Q: What does PET-MAD-S 1.6 (machine-learned potential) give for CsInBiH in P3m1, trigonal?
A: The C44 is 12.86 GPa, the Poisson's ratio (Hill) is 0.254, the vL (polycrystal) is 2.565 km/s, the speed of sound (shear waves, polycrystal) is 1.474 km/s and the elastic Debye temperature θD is 151.7 K.

Q: What does PET-OMat-S (machine-learned potential) give for LaNiGa in P6₃/mmc, hexagonal (remark: doubtful: it relaxed to a cell whose proportions differ from the given one's by over 8%)?
A: The C44 is 20.28 GPa, the Poisson's ratio (Hill) is 0.404, the vL (polycrystal) is 3.599 km/s, the speed of sound (shear waves, polycrystal) is 1.444 km/s and the elastic Debye temperature θD is 176.0 K.

Q: What does PET-OMat-S (machine-learned potential) give for LaY4Al2 in R-3m?
A: The C44 is 25.42 GPa, the Poisson's ratio (Hill) is 0.267, the vL (polycrystal) is 4.186 km/s, the speed of sound (shear waves, polycrystal) is 2.360 km/s and the elastic Debye temperature θD is 256.7 K.

Task: estimate the DFT (r2SCAN) result for thallium(I) nitrite in P3₁21, trigonal.
Answer: C44 8.99 GPa, Poisson's ratio (Hill) 0.332, vL (polycrystal) 2.528 km/s, speed of sound (shear waves, polycrystal) 1.267 km/s and elastic Debye temperature θD 166.8 K

Q: What does EAM (force field) give for Co7Cu3 in P-6m2?
A: The C44 is 55.18 GPa and the Poisson's ratio (Hill) is 0.324.

Task: estimate the EAM (force field) result for Fe₅Co₃PtNi in P4mm, tetragonal (remark: doubtful: it relaxed to a cell whose proportions differ from the given one's by over 8%).
Answer: C44 123.7 GPa, Poisson's ratio (Hill) 0.340, vL (polycrystal) 5.251 km/s, speed of sound (shear waves, polycrystal) 2.584 km/s and elastic Debye temperature θD 382.8 K

Q: What does MACE-MPA-0 (machine-learned potential) give for HfZrCTe in P-3m1, trigonal?
A: The C44 is 100.6 GPa, the Poisson's ratio (Hill) is 0.266, the vL (polycrystal) is 5.343 km/s, the speed of sound (shear waves, polycrystal) is 3.016 km/s and the elastic Debye temperature θD is 383.1 K.

Q: What does PET-OMat-S (machine-learned potential) give for Mg₃RhPt₂In₃ in P-62m, hexagonal?
A: The C44 is 46.70 GPa, the Poisson's ratio (Hill) is 0.340, the vL (polycrystal) is 3.774 km/s, the speed of sound (shear waves, polycrystal) is 1.857 km/s and the elastic Debye temperature θD is 234.1 K.